r²SCAN+U gives Cs2LaPu3O12 [C2/m] an energy above the hull (EAH) of 24 meV per atom and a density ρ of 6.72 g/cm^3.
r²SCAN predicts that the 193Ir Mössbauer spectrum of Y<sub>2</sub>RhIr<sub>3</sub>P<sub>4</sub> [P-4m2] has a ⟨δ⟩ relative to Ir metal of 0.26 mm/s.
r²SCAN+rVV10 predicts that C<sub>12</sub>H<sub>8</sub>Cl<sub>2</sub>N<sub>2</sub> [P2<sub>1</sub>/c] has a ⟨V<sub>Bader</sub>⟩(C) of 10.3 Å3, a ⟨V<sub>Bader</sub>⟩(H) of 6.3 Å3, a ⟨V<sub>Bader</sub>⟩(N) of 14.7 Å3 and a ⟨V<sub>Bader</sub>⟩(Cl) of 29.1 Å3.
r²SCAN gives Ag2Zn5Ga5 [C2/m] a ratio of absorption cross-section to particle volume for a small sphere suspended in water at wavelengths of 400 to 700 nm of 6.2 μm²/μm³ and a ratio of absorption cross-section to particle volume for a small sphere suspended in water at wavelengths of 700 to 1350 nm of 1.7 μm²/μm³.
r²SCAN predicts that Ca2Ag3AlSn4 [P-4m2] has an interband contribution to ε<sub>2</sub> at 3 eV of 17 and an interband contribution to ε<sub>2</sub> at 5 eV of 4.5.
r²SCAN+rVV10 predicts that La<sub>6</sub>Ir<sub>2</sub>Se<sub>3</sub>S [C2/m] has a ⟨V<sub>Bader</sub>⟩(La) of 22.5 Å3, a ⟨V<sub>Bader</sub>⟩(Ir) of 32.9 Å3, a ⟨V<sub>Bader</sub>⟩(Se) of 33.7 Å3 and a ⟨V<sub>Bader</sub>⟩(S) of 29.3 Å3.
r²SCAN predicts that La<sub>2</sub>MgZr [P4/mmm] has a reflectance at a wavelength of 450 nm of 63 %, a reflectance at a wavelength of 550 nm of 69 %, a reflectance at a wavelength of 633 nm of 72 % and a reflectance at a wavelength of 650 nm of 72 %.
r²SCAN+rVV10 gives BaCa<sub>2</sub>Se<sub>3</sub> [P-3m1] a valence-band separation E<sub>v1</sub> − E<sub>v2</sub> of 0.03 eV.